Q: What does DFT (r2SCAN) give for SnCa3Se4 in P4/mmm, #123?
A: The net spin moment is 0.00 μ_B/atom.